Q: What does r2SCAN give for La8Bi2SbAs3Te2 (P-1)?
A: The average bond length from Sb to its 6 closest atoms is 3.185 Å.

Q: What does r2SCAN give for monoclinic Y₆P₂SbAs₃ (No. 8)?
A: The average bond length from Sb to its 6 closest atoms is 3.022 Å and the average bond length from As to its 6 closest atoms is 2.922 Å.

Task: estimate the HSE06+D3 result for BiSb3S2Se2Te2 (Pm).
Answer: average bond length from Sb to its 6 closest atoms 2.890 Å and average bond length from Bi to its 6 closest atoms 2.949 Å